[r2SCAN+rVV10] rocksalt MgO with 2 substitutional Y_Mg and 1 V_Mg per 16 f.u., lowest arrangement found, stress-free, space group C2 (remark: not checked against measurements): effective coordination number of Y = 5.8, largest displacement of Y from its ideal site = 0.16 Å, largest displacement of O from its ideal site = 0.19 Å
[HSE06] 4H-silicon carbide, defect pair of Si-site Ti and Si-site P, in its lowest form at each charge (remark: not checked against measurements): lowest principal value of the elastic dipole (positive if it expands the crystal) (charge 0) = 1.2 eV, middle principal value of the elastic dipole (positive if it expands the crystal) (charge 0) = 6.5 eV, highest principal value of the elastic dipole (positive if it expands the crystal) (charge 0) = 11.8 eV